{"formula": "BaAl2Se4", "sg": "Ama2, No. 40", "xc": "r²SCAN", "mean atomic volume [Å3/atom]": 30}
{"formula": "BaCuAs", "sg": "P-6m2", "xc": "r²SCAN", "mean atomic volume [Å3/atom]": 25}
{"formula": "ScZnCoGa", "sg": "F-43m, No. 216", "xc": "GGA-PBEsol", "mean atomic volume [Å3/atom]": 14}
{"formula": "CsKCd2SPo2", "sg": "Cm, No. 8", "case": "+1.2% biaxial strain in the (001) plane", "xc": "HSE", "mean atomic volume [Å3/atom]": 38}